compound  symmetry  system  functional  remark  tension-positive uniaxial stress [GPa]
hexagonal AgInSn2  P-6m2  ε_[11-20] = -3%, uniaxial  DFT (PBEsol)  -  -0.407
2H-CuInO2  P63/mmc  +3% uniaxial strain along [0001]  AM05  doubtful  7.399
monoclinic GaIn5Sb6  Pm  ε_[010] = +1.2%, uniaxial  DFT (PBEsol)  -  0.657
rhombohedral AlGaO3  R3c  ε_[0001] = -2%, uniaxial  DFT (PBE)  doubtful  -6.512
stannite-type Cu2HgSe4Sn  -  ε_[001] = +3%, uniaxial  DFT (PBEsol)  doubtful  1.026
rhombohedral Hf3N8Si3  R3  under uniaxial strain of +2.25% in the [0001] direction, other dimensions fixed  DFT (PBE)  -  8.311
monoclinic AuBiCuSn  P2/m  under uniaxial strain of +1.6% in the [010] direction, other dimensions fixed  DFT (PBE)  doubtful  1.483
orthorhombic BiHf2KO6  Pmm2  ε_[100] = +3%, uniaxial  DFT (PBEsol)  -  6.413
trigonal Sb4SeTe  P-3m1  under uniaxial strain of +2.25% in the [0001] direction, other dimensions fixed  DFT (PBEsol)  -  1.267
orthorhombic Co3Fe4Ni  Cmmm  ε_[010] = +0.75%, uniaxial  SevenNet-0 (machine-learned potential)  doubtful: it relaxed to a cell whose proportions differ from the given one's by over 8%  -0.232
RhCuAl4  I422  +2% uniaxial strain along [001], other dimensions held  DFT (PBEsol)  -  3.837
La2MnCoSi2  P-4m2  +3.6% uniaxial strain along [110], other dimensions held  DFT (PBEsol)  doubtful  6.727
Sn3Si5  Cm  -3.6% uniaxial strain along [100], other dimensions held  DFT-LDA  -  -5.308
hexagonal tungsten trioxide  P6/mmm  under uniaxial strain of +3% in the [1-100] direction, other dimensions fixed  DFT (PBEsol)  -  10.96
C15 ZrZn2  Fd-3m  -3% uniaxial strain along [001], other dimensions held  DFT (PBEsol)  doubtful  -6.770
orthorhombic SiYb  Cmcm  ε_[100] = +1.6%, uniaxial  r2SCAN meta-GGA  -  1.447
2H delafossite copper aluminum oxide  -  under uniaxial strain of -4.5% in the [0001] direction, other dimensions fixed  DFT (PBEsol)  doubtful  -30.12
monoclinic bismuth antimonide  P21/m  ε_[001] = -3%, uniaxial  DFT (PBE)  -  -2.241
orthorhombic InN3Sc2  Immm  under uniaxial strain of -3% in the [010] direction, other dimensions fixed  DFT (PBE)  -  -11.11
orthorhombic ytterbium dihydride  -  ε_[100] = +2%, uniaxial  DFT (PBEsol)  doubtful  1.455
cubic Ba2CaIrO6  Fm-3m  ε_[001] = +2.4%, uniaxial  DFT (PBE)  not the ground state  3.941
GeSi5N8  Pm  +2% uniaxial strain along [010], other dimensions held  DFT (PBE)  -  9.440
monoclinic BaHfO6SrTi  Cm  under uniaxial strain of +2% in the [001] direction, other dimensions fixed  DFT (PBE)  -  5.580
trigonal AuCuSn2  P-3m1  ε_[0001] = +1.2%, uniaxial  DFT (PBEsol)  doubtful  1.560
rhombohedral N5Ti3V2  R-3m  ε_[0001] = +1%, uniaxial  r2SCAN meta-GGA  -  4.249
rhombohedral NaSe2Yb  R-3m  under uniaxial strain of -3% in the [1-100] direction, other dimensions fixed  DFT (PBE)  4f levels left out  -2.939